With r²SCAN, we obtain for HfTi$_{3}$N$_{2}$ [Amm2, orthorhombic] a modulus of rigidity (G) of 113 GPa and a tensile modulus of 287 GPa. Calculations on Ti3Au2C2 [P63mc] with r²SCAN yield a modulus of rigidity (G) of 71 GPa and a tensile modulus of 187 GPa.